Simulation summary

| Compound | Functional | Energy referenced to the starting point [eV] |
|---|---|---|
| Si: the Si(001) surface with 2 F added, structure 9bbb54 | PBEsol | -0.41 |